Calculated properties

* BaRb2SiO4 (111) [P213]: r2SCAN meta-GGA surface energy σ 0.55 J/m^2